Calculated properties

Q: What does r2SCAN give for one F atom replacing one O atom in a-InGaZnO4 at a reduced density of 5.24 g/cm³ (on O site, pre-defect bond distances to Ga/Zn/In = 1.82/1.90/2.11 Å) (remark: a learned potential made the glass; not checked against measurements; one site in one model)?
A: The Fermi level, counted upwards from the conduction band minimum, at which the ion takes two electrons and parts into a neutral O vacancy and a distant ion (charge +1) is 0.48 eV.